* Y2Si2O7 (P21/m), (001) surface, ending in half a plane of Y over O and 2 O, from the bulk band edges: DFT-HSE06 ionization energy 6.09 eV
* Se3Tl2(001) slab (C2/c, #15), top layer half a layer of Se, then Se and Tl, from the bulk band edges: r²SCAN+rVV10 ionization energy 4.78 eV
* As2OSSr5(101) slab (P4/mmm, #123), top layer half a layer of Sr2O, then Sr, from the bulk band edges: DFT-HSE06 ionization energy 2.46 eV
* F6In2Si(013) slab (Fmmm, #69), top layer In, then F, F and SiF2, from the bulk band edges: DFT-HSE06 ionization energy 5.80 eV
* NiO6SnTe(0001) slab (P-31c, #163), top layer half a layer of NiTe, then 3 O, from the bulk band edges: r²SCAN+U ionization energy 7.02 eV
* La6S14Ti3(10-10) slab (P3, #143), top layer S, then S, La, TiS and LaS, from the bulk band edges: DFT-HSE06 ionization energy 4.73 eV
* EuFMoO4(100) slab (P21/c, #14), top layer O, then half a layer of O, Mo, O and O, from the bulk band edges: DFT-r2SCAN ionization energy 9.06 eV
* PrRbTe4(100) slab (P4/nbm, #125), top layer 2 Te, then RbPr, from the bulk band edges: r²SCAN+rVV10 (remark: 4f levels left out) ionization energy 4.20 eV
* CdSe3Zn2(010) slab (Cc, #9), top layer CdZnSe, then Se, from the bulk band edges: r²SCAN+rVV10 ionization energy 5.95 eV
* BaInNbO5(110) slab (C2/c, #15), top layer O, then Ba, from the bulk band edges: DFT-r2SCAN ionization energy 5.53 eV
* dolomite-type SrSn(BO3)2 (R-3), (0001) surface, ending in half a plane of Sr over BO3, from the bulk band edges: DFT-HSE06 ionization energy 5.24 eV
* KSb2Se4(10-1) slab (P-1, #2), top layer K, then Se, from the bulk band edges: DFT-HSE06 ionization energy 4.42 eV
* Zn2Ti3O8 (C2/m), (110) surface, ending in O over O and Zn, from the bulk band edges: DFT-HSE06 ionization energy 7.66 eV
* Cu2O8Sr5(100) slab (I4/mmm, #139), top layer Sr2O2, then Sr2O2, from the bulk band edges: DFT-r2SCAN ionization energy 3.57 eV
* Ca2O4Pt(100) slab (Pbam, #55), top layer O, then O and Ca, from the bulk band edges: DFT-HSE06 ionization energy 5.81 eV
* Sr4ZrTi3O12 (P4/mmm), (001) surface, ending in ZrO2 over SrO, from the bulk band edges: DFT-HSE06 ionization energy 5.61 eV
* CuPt2S4 (P2/m), (010) surface, ending in Cu2S2 over Pt, from the bulk band edges: DFT-r2SCAN ionization energy 5.82 eV
* Ag2HgSiTe4(112) slab (I-42m, #121), top layer Te, then Ag2HgSi, from the bulk band edges: DFT-HSE06 ionization energy 6.03 eV
* Ba2La2O12W2Zn(01-12) slab (R-3, #148), top layer O, then La, from the bulk band edges: DFT-HSE06 ionization energy 6.11 eV
* Ba4O10PtTi2(001) slab (Cmce, #64), top layer half a layer of O, then TiO2, from the bulk band edges: DFT-r2SCAN ionization energy 5.35 eV
* K4(H6TeO6)(P4O12)·2H2O (C2/c), (11-1) surface, ending in H (out of HOP) over O (out of KH2O), O (out of TeO2), KH2 (out of KH2O), 2 O (out of HO3), OP (out of HOP), half a plane of H, H, K (out of KHO) and O, from the bulk band edges: DFT-HSE06 ionization energy 8.12 eV
* As4GeSiZn2(110) slab (I-4, #82), top layer ZnGeAs2, then ZnSiAs2, from the bulk band edges: DFT-r2SCAN ionization energy 5.12 eV
* NdP2S7Tl(010) slab (P21/c, #14), top layer S, then TlS, from the bulk band edges: DFT-HSE06 (remark: 4f levels left out) ionization energy 6.39 eV
* B2CoCu2O6(10-2) slab (P21/c, #14), top layer O, then O and Cu2CoBO2, from the bulk band edges: r²SCAN+U ionization energy 5.88 eV